SnNbTi2 (space group Cmcm, #63), (110)-oriented surface, slab thickness = 10.4 Å
functional: vdW-DF3-opt2
electron work function: 4.34 eV

titanium monosilicide, (010)-oriented film, ≈8 Å thick, Ti → Nb substitution at the outermost Ti sites
functional: LDA
electron work function: 4.10 eV

Co2SrGeP (space group I4mm, #107), (100)-oriented surface, slab thickness = 7.5 Å
functional: r2SCAN+rVV10
electron work function: 4.02 eV

HfGe2BiO8 (space group I-4m2, #119), (100)-oriented surface, slab thickness = 6.8 Å
functional: LDA
electron work function: 7.04 eV

SnNiBaGe2 (space group I4mm, #107), (100)-oriented surface, slab thickness = 4.6 Å
functional: r²SCAN
electron work function: 3.47 eV

AlIrZrMg (space group F-43m, #216), (110)-oriented surface, slab thickness = 4.5 Å
functional: vdW-DF3-opt1
electron work function: 3.93 eV

Ga3VNb4 (space group I4/mcm, #140), (101)-oriented surface, slab thickness = 8.9 Å
functional: r2SCAN+SOC
electron work function: 4.05 eV

MgZrNi2, (010) film, about 10 Å thick (on the ordered crystal's own axes)
functional: HSE
electron work function: 3.76 eV

AuNiBi2 (space group P-3m1), (10-10) surface, 15.0 Å film
functional: HSEsol+SOC
electron work function: 4.26 eV

Ga3PtBa (space group I4mm, #107), (100)-oriented surface, slab thickness = 6.7 Å
functional: r2SCAN+D3(BJ)+SOC
electron work function: 3.49 eV

BaPtGe3 (space group I4mm), (100) surface, 6.8 Å film
functional: r2SCAN+SOC
electron work function: 3.66 eV

chromium diphosphide, (100)-oriented film, approximately 7 Å thick
functional: GGA-PBEsol
electron work function: 4.70 eV

In5AgSb (space group I4mm, #107), (100)-oriented surface, slab thickness = 4.9 Å
functional: GGA-PBEsol
remark: doubtful: the cell's symmetry or starting geometry may have kept it from a lower structure
electron work function: 4.09 eV

NiCo3Ir (space group R3m, #160), (11-20)-oriented surface, slab thickness = 7.7 Å
functional: BEEF-vdW
electron work function: 4.71 eV

AgAu4Ni (space group P4/mmm, #123), (101)-oriented surface, slab thickness = 11.1 Å
functional: HSEsol
electron work function: 4.96 eV

CaBa (space group P4/nmm, #129), (100)-oriented surface, slab thickness = 9.3 Å
functional: HSE
electron work function: 2.54 eV

Nb2Ta5, (101)-oriented film, t_film ≈ 10 Å, surface ∥ parent {710}_cubic, outermost Ta → Ti
functional: HSE
electron work function: 3.46 eV

La3PSe2 (space group C2/m, #12), (010)-oriented surface, slab thickness = 6.4 Å
functional: GGA-PBEsol
remark: doubtful
electron work function: 2.72 eV

HfZr4Zn (space group P4/mmm), (110) surface, 4.4 Å film
functional: HSE
electron work function: 4.02 eV

Ni4PtCo2 (space group Imm2, #44), (010)-oriented surface, slab thickness = 3.5 Å
functional: GGA-PBEsol
electron work function: 5.02 eV

Zn3PtCa (space group Cmcm, #63), (110)-oriented surface, slab thickness = 15.4 Å
functional: HSE
electron work function: 3.89 eV

NiPdSb (space group F-43m, #216), (110)-oriented surface, slab thickness = 4.1 Å
functional: GGA-PBEsol
electron work function: 4.73 eV

VZrHfS6 (space group P312, #149), free-standing 2D crystal, number of layers: 2
functional: rVV10
electron work function: 6.06 eV

half-Heusler SnCoTa, (110)-oriented surface, slab thickness = 10.4 Å
functional: GGA-PBEsol
electron work function: 4.55 eV

WTaGe2Si2 (space group P4/mmm, #123), (110)-oriented surface, slab thickness = 11.6 Å
functional: r²SCAN
electron work function: 4.35 eV

PdZr6Se2, (10-10)-oriented film, ≈13-Å-thick layer with the outermost Zr substituted by Hf, indices in the ordered crystal's lattice basis
functional: LDA
electron work function: 3.33 eV

In3Se (space group R-3m, #166), (11-20)-oriented surface, slab thickness = 9.8 Å
functional: vdW-DF3-opt1
electron work function: 4.14 eV

AlNiCoRu, (100)-oriented film, ≈7 Å thick, Al → Ti substitution at the outermost Al sites
functional: GGA-PBEsol
electron work function: 4.59 eV

ScGeO, (100) film, about 7 Å thick (on the ordered crystal's own axes), with Bi for the outermost Sc
functional: HSE
remark: doubtful
electron work function: 4.30 eV

PtTaTe5 (space group Cmcm, #63), free-standing 2D crystal, 1L
functional: rev-vdW-DF2
remark: doubtful
electron work function: 4.97 eV

Rh2YAs2 (space group P4/nmm, #129), (100)-oriented surface, slab thickness = 4.2 Å
functional: GGA-PBEsol
electron work function: 4.37 eV

La6PS5 (space group C2/m, #12), (010)-oriented surface, slab thickness = 18.6 Å
functional: r²SCAN
electron work function: 2.01 eV